| Formula | Space group | Case | Method | Remark | Result |
|---|---|---|---|---|---|
| vacancy on a Si site near the interface of pseudomorphic Si on Si0.75Ge0.25(001) | - | 2.0 Å into the Si from interface 1, at a site bonded to 4 Si, Fermi level at the VBM of Si0.75Ge0.25, against Si | r2SCAN meta-GGA | one site in one model; a nearby site is lower; a lower state of another sort isn't counted; not checked against measurements | ΔH_f (q = +2) 4.38 eV; ΔH_f (q = +1) 4.11 eV; ΔH_f (q = 0) 3.95 eV; ΔH_f (q = -1) 4.27 eV |
| amorphous InZnO_x (In/Zn = 5/1) | - | O atom (neighbours Zn at 2.00 Å (which has 5 O), In at 2.09 Å (6 O), In at 2.12 Å (6 O); 2.66 Å from the defect) at an O vacancy (charge +2; the missing O was bonded to 4 In; nearest metals In at 2.0 Å, In at 2.5 Å, In at 2.9 Å, In at 3.0 Å and Zn at 3.2 Å), convolved with a 1 eV broadening function, energies calibrated on the observed peak of ZnO | r2SCAN with half a core hole | such values missed their lab check; a learned potential made the glass; includes a lasting rearrangement of the glass | O K-edge absorption onset at a cross section of 0.25 Mb 530.67 eV; O K-edge absorption centroid position in the 528–548 eV window 538.36 eV; location of the 1st of 2 maxima in the O K-edge absorption cross-section 532.9 eV; energy of the 2nd of 2 peaks in the O K-edge XANES 538.2 eV |
| elementary step *CH2CNH → *CH2CN + *H on the Ni/Si-terminated (010) facet of NiSi in the cell setting with b < a < c | - | - | RPBE//rev-vdW-DF2 | - | E_TS − E_IS, with the adsorbed reactant as initial state 1.38 eV; apparent activation energy relative to the gas-phase reactant -0.54 eV |
| GaMe3 adsorbed on Si(111), with one F on each top Si atom | - | associative (non-dissociative) adsorption at 0.87 nm⁻² | r2SCAN+rVV10 | an idealized termination | surface preparation energy (distortion to the adsorption geometry) 0.00 eV; molecular deformation energy on adsorption 0.00 eV; interaction energy between the deformed adsorbate and the deformed surface -0.34 eV; E_c^nl contribution to E_ads -0.23 eV |
| nickel disilicide (NiSi2) | Fm-3m, No. 225 | Cd diffusion via vacancies, on the Si sublattice, in a pair with one Si vacancy | r2SCAN meta-GGA | - | Q_Bader(Cd), lowest-energy state 0.28 e; magnetic moment of Cd in the lowest-energy state 0 μB; relaxation volume Ω_rel of the lowest-energy state -2.8 Å3; minimum Cd-Ni distance in the ground state 2.50 angstrom; minimum Cd-Si distance in the ground state 2.71 angstrom |
| AlN(10-10), with one NH2 on each top Al and one H on each top N | - | band of the bend of NH bonded to three Al (the 4th highest in wavenumber of 4 such; one mode per cell) at the reacting site after the step N-H* + HfCl4 → N-HfCl3* + HCl, 0.9 nm² cell | r2SCAN+rVV10 | noisy force constants; the product may have lower forms | harmonic normal-mode frequency 925 cm-1; ν̃_harm with H replaced by ²H 744 cm-1 |
| TiAl3 | I4/mmm | D022 structure, in tension along [110], other stresses relaxed | RPBE | - | true stress in tension at 1% strain 2.35 GPa; true stress in tension at 2.5% strain 5.45 GPa; true stress in tension at 5% strain 9.68 GPa; true stress in tension at 7.5% strain 12.9 GPa; true stress in tension at 10% strain 15.3 GPa; true stress in tension at 12.5% strain 16.9 GPa |
| gas-phase reaction WCl5 + Si(OH)(NH2)3 → W(OSi(NH2)3)Cl4 + HCl | - | second reactant: a molecular model of a silanol on nitride; surface modeled: silicon nitride | ωB97X-D3(BJ) | the new group bends back onto the metal, which a surface may not allow | newly formed W–O bond distance in product 1 1.86 angstrom; Mayer bond order of the new W-O bond in the first product 1.15; first product's Hirshfeld charge on tungsten 0.55 e |
| H-Ge(110) surface with each top Ge atom singly terminated | - | etch step (*Ge)(*GeH)Ge(OH)2 + H2O(g) + H2O(g) → (*Ge)Ge(OH)3 + *GeH2 + H2O(g) (H2O breaking the Ge-Ge chain bond, with a second H2O as the proton's relay; once the site has reacted with 1 H2O), lateral cell size: 1.36 nm² | HSE06-D3(BJ)//r2SCAN+rVV10 with a ωB97M-V cluster correction | r2SCAN+rVV10 missed its lab check on barriers; a higher saddle may lie on the way; the saddle covers only a later part of the step; the saddle covers only part of the step | reverse barrier height measured from the adsorbed product state 0.98 eV |
| zinc-blende Si0.5Ge0.5 | - | Sb-P pair (SbSi–PGe), ordered alloy, +1 charge state, total spin 1/2, near-C3v symmetry | HSE06 hybrid DFT | - | net spin magnetization summed over all Ge sites 0.29 electrons; net spin magnetization summed over all P sites 0.26 electrons; net spin magnetization summed over all Sb sites 0.23 electrons; net spin magnetization summed over all Si sites 0.23 electrons |
| O diffusion along the coincidence-site-lattice interface between Rh(111) and Al-terminated α-Al2O3(0001) | - | 3:1 heterointerface supercell, azimuthal angle 30°, misfit strain of -2.2% and -2.2% accommodated in Al2O3 | RPBE | the same calculation in r2SCAN missed its lab check; an idealized interface; some host atoms leave their sites in the lowest form; the cell's two interfaces act on each other across the thin layer | energy of the O interstitial relative to the lowest-energy O configuration there 0.00 eV |
| the reaction 2 Ni(dmap)2(g) + SiHCl3(g) + H2(g) → Ni2Si(s) + 2 Hdmap(g) + 2 CH3N(CH3)CH2C(CH3)O(g) + 3 HCl(g) | - | Hdmap: 1-dimethylamino-2-propanol, dmap: 1-dimethylamino-2-propoxide | ωB97M(2) with measured sublimation enthalpies and rev-vdW-DF2's formation energy of the solid | the same calculation in ωB97M-V missed its lab check | Δ_rH(298 K) 2.33 eV |
| In-site Al with added F close to the a-HfO2/a-In2O3 interface | - | 0.3 Å from interface 1 on the amorphous In2O3 side | r2SCAN meta-GGA | one site in one model; the passivant doesn't stay bonded at the defect; not checked against measurements | E_b(F) referenced to F interstitial 5.8 Å inside a-In2O3, bound > 0, E_F = midgap of a-In2O3 -0.26 eV; binding energy versus interstitial F 5.8 Å into amorphous In2O3, positive if bound, n-type limit with E_F at the a-In2O3 CBM -0.26 eV |
| silver (Ag) | Fm-3m, No. 225 | substrate-free layer, 1.19 nm thick, parallel to the (111) plane, 5 layers of atoms, upper face decorated with ordered fluorine adatoms at an areal density of 6.9 nm⁻² | PBEsol on rescaled r2SCAN geometries | not checked against measurements | fluorine adsorption energy ΔE_ads per adatom (referenced to ½ F2, negative if favorable, without zero-point correction) -2.37 eV |
| gas-phase protolysis Pt(MeCp)(CH3)3 + CH3C(O)OH → Pt(CH3C(O)O)(MeCp)(CH3)2 + CH4 | - | - | PW6B95-D3(BJ)//ωB97X-D3(BJ) | the same calculation in ωB97M-V missed its lab check on activation energies | H(TS) − H(separated reactants) at 298 K on the singlet (S = 0) surface 123.4 kJ mol⁻¹ |
| aqueous cleavage of the Ge-Si bond of Ge(OH)2-Si on an edge of a ten-atom cage cut from silicon and capped with H, as on a (100) face, with Si elsewhere (a cluster model of SiGe) by F⁻ | - | 3 additional explicit water molecules, 1 M etchant, associative mechanism | LC-ωPBE-D3(BJ)/SMD//B3LYP-D4 | this method missed its lab check; ωB97M-V's barriers for Ge and SiGe are far above those from measured etch rates | ΔG‡ at 25 °C (maximum rise in G from the reactants or any prior minimum) 136.7 kJ mol⁻¹; base-10 logarithm of the per-bond Eyring rate in s⁻¹ at 25 °C and an etchant concentration of 1 mol L⁻¹ -11.2 |
| amorphous InGaO_x (In/Ga = 1/1) | - | O atom (bonded to 1 In and 2 Ga; 3.12 Å from the defect) at an O vacancy (charge 0; the missing O was bonded to 2 In and 2 Ga; nearest metals In at 2.0 Å, Ga at 2.0 Å, Ga at 2.4 Å, In at 2.9 Å and In at 3.4 Å) | HSE06 on r2SCAN geometries | such values missed their lab check; a learned potential made the glass | ¹⁷O quadrupolar coupling constant C_Q 6.23 MHz |
| hydroxylated α-Al2O3(0001), with 15.3 bridging OH per nm² | - | F atom (in a molecule with no bond to the surface; bonded to Cl; accepting 2 H bonds from O; one of 2 alike) of intact adsorbed ClF3, coverage 0.73 per nm² | PBEsol ΔSCF on r2SCAN+rVV10 geometries | not checked against measurements; less sure, as electrons probably drifted into a level that the hole pulls down | F 1s chemical shift referenced to F bonded to Cl in gas-phase ClF3 (F–Cl 1.71 Å) -3.06 eV |
| amorphous InGaO_x (In/Ga = 2/1) | - | O atom (bonded to 2 In and 1 Ga at 1.85 to 2.12 Å), defect-free quenched configuration #8 | HSE06 on r2SCAN geometries | such values missed their lab check; a learned potential made the glass | ¹⁷O quadrupolar coupling constant C_Q 6.18 MHz |
| pseudomorphic Si0.5Ge0.5/Si(001) | - | Ge atom (bonded to 2 Si at 2.41 Å and 1 Ge at 2.58 Å; 2.1 Å from the defect's centre; 0.6 Å into the Si0.5Ge0.5 from the interface) at a Ge vacancy (charge 0; 2.1 Å into the Si0.5Ge0.5 from the interface) in a stack | HSE06 ΔSCF | atoms' shifts narrowly missed their lab check; one small model of the interface | Ge 2p binding energy shift referenced to the average in the interior of defect-free Si0.5Ge0.5 -0.10 eV |
| bare monoclinic ZrO2(001) slab | - | etch step *ZrBr2 + HBr(g) → *ZrBr2-Br + H (on 1 O), where Br is shared with Zr (HBr splitting its H-Br bond; once the site has reacted with 2 HBr), lateral cell size: 1.07 nm² | RPBE//r2SCAN+rVV10 | not checked against measurements; a barrierless path may exist; the molecule first splits at other atoms; the saddle may be that of another motion; the surface is metastable, as it has a lower form | activation energy from the adsorbed state 1.02 eV; E(TS) − E(separated reactants) 1.19 eV; overall activation energy (maximum energy increase from any state to any subsequent state) 1.19 eV |
| gas-phase dissociative electron attachment e⁻ + PMe2(SiMe3) → PMe(SiMe3) + CH3⁻ | - | - | r2SCAN-D4//ωB97X-D3(BJ) | not checked against measurements | thermodynamic energy threshold E_thr at 0 K 2.89 eV |
| quartz-type germanium dioxide | - | vacancy-Al pair (VO–AlGe), minimum-energy configuration at every charge state | HSE06 hybrid DFT | not checked against measurements | ΔE_f (q = +1, E_F = E_VBM) at a hydrostatic volume change ΔV/V_0 = -1.5% -43 meV; ΔE_f (q = +1, E_F = E_VBM) at a hydrostatic volume change ΔV/V_0 = +1.5% 43 meV; change in defect formation energy at -2% biaxial strain in the (001) plane for charge state +1, with the Fermi level at the VBM -132 meV; change in defect formation energy at -1% strain under uniaxial stress along [100] for charge state +1, most favorable orientation, Fermi level at the VBM -92 meV; change in defect formation energy at +1% strain under uniaxial stress along [100] for charge state +1, most favorable orientation, Fermi level at the VBM -60 meV |
| the aqueous cleavage of the Si-O bond of Si(OH)2-O in the ring Si(OH)2O(SiH2O)3 (a cluster model of SiO2) by H3PO4 with H3O⁺ | - | 3 further explicit waters, etchant at 1 mol/L, its parts already together, associative path | ωB97M-V/SMD//B3LYP-D4 | this method missed its lab check | gas-phase electronic contribution to the activation free energy at 25 °C -34.4 kJ mol⁻¹; continuum solvation correction ΔΔG_solv to the free-energy barrier at 25 °C 29.6 kJ mol⁻¹; zero-point energy contribution to the Gibbs free energy of activation at 25 °C 7.4 kJ mol⁻¹; thermal contribution to the activation enthalpy (excluding zero-point energy) at 25 °C -4.5 kJ mol⁻¹; entropic barrier −TΔS‡ at 25 °C 71.9 kJ mol⁻¹ |
| gaseous Ge(SH) | - | name: (sulfanyl)germanium | binary-encounter-Bethe (BEB) theory on Hartree-Fock orbitals with an ωB97M-V threshold | this method missed its lab check | peak electron-impact total ionization cross section (TICS) 8.38 Å² |
| bixbyite yttrium oxide | - | diffusion of interstitial As, path: the lowest for long-range travel, charge +3 | HSE06 hybrid DFT | not checked against measurements | migration energy barrier 2.11 eV; volume of migration, defined as +∂E_m/∂p 6.4 Å3; lowest slope of migration energy vs. tensile biaxial strain in the (001) plane among hop orientations -149 meV/%; maximum ∂E_m/∂ε_biax over orientations, (001) plane, tensile strain positive -16 meV/%; minimum strain derivative of the migration barrier over orientations, uniaxial stress along [110] (tensile strain positive) -107 meV/%; maximum strain derivative of the migration barrier over orientations, uniaxial stress along [110] (tensile strain positive) 51 meV/% |
| hexagonal La2O3 | P-3m1 | Y on La's site, charge -1, spin 1/2, about Cs symmetry, nucleus: La with 7 O at 2.37 to 2.90 Å, 3.73 Å from the atom with the most spin, mean of 2 alike | PBEsol on HSE06 geometries | the defect's images may have set the spin's place | integrated spin magnetization in the atom's Voronoi volume 0.071 electrons |
| 4H-SiC | P63mc | Si on C's site next to interstitial H, on the quasi-cubic site of C, net spin 0 μB at charge +1 and 1 μB at charge 0, in a metastable form at charge 0 | HSE06 + one-dimensional multiphonon theory | one charge is never the lowest (negative U); from an extrapolated curve; such values missed their lab check badly, and real capture can be far faster | direct NMP electron capture cross section, 300 K, charge state +1 2.2e-14 cm²; direct NMP electron capture cross section, 150 K, charge state +1 4.3e-14 cm²; direct NMP electron capture cross section, 450 K, charge state +1 1.6e-14 cm²; direct multiphonon rate coefficient for electron capture at T = 300 K into the defect with initial charge q = +1 4.4e-07 cm³/s; local Arrhenius activation energy of the electron-capture cross-section σ_n at about 300 K, trap charge +1 before capture -0.02 eV |
| wurtzite GaN with As on 4.17% of the anion sites | - | stress-free, Ga48N46As2 cell, single domain | r2SCAN meta-GGA | not checked against measurements | elastic tensor component C11 342 GPa; elastic tensor component C12 125 GPa; elastic tensor component C13 90 GPa; elastic tensor component C33 379 GPa; elastic tensor component C44 93 GPa |
| individual Bi adatom at the Hf(0001) B-step with triangular microfacets | - | - | r2SCAN+rVV10 | the slab's magnetism may be an artefact | adsorption energy difference between the foot of the step and the terrace (step minus terrace, negative if the step is favored) -0.627 eV |
| MgO(100) surface without adsorbates | - | one impact of a neutral 25 eV Ar atom, θ_in = 0°, aimed 0.1 Å from the topmost atom, here O, along a line 0.09 Å from O in the top level and 0.10 Å from Mg 2.1 Å below the top level, surface at 0 K, depth below the host's top atom, negative if above | r2SCAN molecular dynamics | one trajectory, not a mean | projectile depth in the 1.2 fs snapshot -3.52 angstrom; projectile depth in the 7.1 fs snapshot -2.87 angstrom; projectile depth in the 13.1 fs snapshot -2.22 angstrom; projectile depth in the 19.4 fs snapshot -1.58 angstrom; projectile depth in the 22.4 fs snapshot -1.33 angstrom; projectile depth in the 30 fs snapshot -0.90 angstrom |
| interstitial La in a-SiOₓ with stoichiometry parameter x = 1.75 | - | E_F = E_CBM − E_g/2 | HSE06 on r2SCAN geometries | not checked against measurements; the glass is a bond-switching model | q of the most stable charge state 1 e |